compound, space group, system, method, remark, result
orthorhombic SiP, #36, "ultrathin sheet, 1 layer", PBEsol+D3, -, electron affinity (EA) 4.2 eV
InCu3O2, R-3m, "(0001) surface, 6.5 Å film", GGA-PBE, -, surface formation energy 0.1 J m⁻²
Nb3In, #223, -, TPSS, -, "near-Fermi-level density of states (DOS, window half-width ≈ 0.4 eV) 1.328 states/eV per atom"
WGeSi, #63, "(001) surface, 11.5 Å film", rSCAN, -, "near-Fermi-level density of states (DOS, window half-width ≈ 0.2 eV) 0.536 states/eV per atom"
In2Te5, #36, "ultrathin sheet, 2 layers", HSE06@PBE, -, theoretical bandgap energy 1.4 eV
Co3Pd2, -, "(001) slab, about 8 Å thick ({210} on the underlying cubic axes), with Ag for the outermost Pd", GGA-PBEsol, -, workfunction 4.3 eV
GeSc2Se2Te2, #160, -, rVV10, -, cell length a 3.991 Å; cell parameter along the c axis 41.46 Å
In2GaAl2P5, #160, -, revPBE+D3(BJ), doubtful: it includes the strain energy of another functional's geometry, ΔH_f -0.3 eV atom⁻¹
CdGeO3 ilmenite, #148, "Sb-for-Cd substitution, 12.5% Sb", DFT-LDA, -, theoretical max. energy gap near E_F 1.372 eV; theoretical occupied-unoccupied gap 0.000 eV
BiSbS3, #160, "ultrathin sheet, 2 layers", DFT-LDA, doubtful, electron affinity (EA) 5.6 eV
Al4Sb2AsP, #111, "Cd-for-Al substitution, 1 in 16", WC, doubtful: it includes the strain energy of another functional's geometry, energy of substitution 0.9 eV
YSc2N3, #139, "(110) surface, 9.3 Å film", RPBE, doubtful: it includes the strain energy of another functional's geometry, surface formation energy 0.8 J m⁻²